DFT results

Ba2Ag2Cu2SeS3 in Cm was studied in r2SCAN (remark: doubtful: the cell and its end members may not have kept one structure), where its ΔH_mix relative to BaAgCuSe2 (Cmme) and BaAgCuS2 (Cmme) equals 0.941 meV atom⁻¹.